crystal	symmetry	system	method	remark	result
Al	-	-	mTASK	-	density of states within about 0.2 eV of the Fermi energy 0.280 states/eV per atom; mean Fermi speed 17.33 10⁵ m/s
Ta5Cr3	P4/mmm	on the lattice of Ta5Mo3	GGA-PBEsol	-	density of states within about 0.2 eV of the Fermi energy 1.263 states/eV per atom
BaMgCu2P2	P-3m1	+3% biaxial strain in the (10-10) plane	r2SCAN+D3(BJ)	-	density of states within about 0.2 eV of the Fermi energy 0.109 states/eV per atom
Zr4N3	R-3m	-	GGA-PBEsol	-	density of states within about 0.2 eV of the Fermi energy 0.581 states/eV per atom
V3GeSi5	I4mm	on the lattice of W3GeSi5	r2SCAN+rVV10	-	density of states within about 0.2 eV of the Fermi energy 0.414 states/eV per atom
VReFe4	F-43m	+2% biaxial strain in the (001) plane, other dimensions held	r²SCAN	doubtful	density of states within about 0.2 eV of the Fermi energy 0.936 states/eV per atom; spin polarisation of the electronic states near the Fermi level -43.32 %; maximum spin magnetic moment on a single atom 2.747 μB; local orbital moment on the most magnetic species 0.063 μB; ΔE vs. the undeformed cell 11.04 meV atom⁻¹; mean in-plane stress (negative in compression) 6.910 GPa
LiAgSi2	P-6m2	-	GGA-PBEsol	-	density of states within about 0.2 eV of the Fermi energy 0.325 states/eV per atom; mean Fermi speed 3.259 10⁵ m/s; elastic tensor component C11 6.09 GPa; elastic tensor component C12 9.05 GPa; elastic tensor component C13 1.47 GPa; elastic tensor component C33 220.5 GPa
BaMn2Sn2	I4/mmm	-	HSE	-	density of states within about 0.2 eV of the Fermi energy 0.123 states/eV per atom; maximum spin magnetic moment on a single atom 4.312 μB
YIrGe2	Cmcm	at 9 GPa	r²SCAN	-	density of states within about 0.2 eV of the Fermi energy 0.375 states/eV per atom
HfV2SiC4	P3m1	-	TPSS	-	density of states within about 0.2 eV of the Fermi energy 0.605 states/eV per atom
FeCo2Ga4	I4/mmm	+2.4% biaxial strain in the (001) plane	OFR2	doubtful	density of states within about 0.2 eV of the Fermi energy 0.448 states/eV per atom; maximum spin magnetic moment on a single atom 1.249 μB
Pd2PtGa2	C2	-	mBEEF	-	density of states within about 0.2 eV of the Fermi energy 0.193 states/eV per atom